Computed values

Q: What does PET-OMat-S+D3(BJ) (machine-learned potential) give for CsCl2 (space group #139)?
A: The atomic volume is 38.3 Å³ per atom.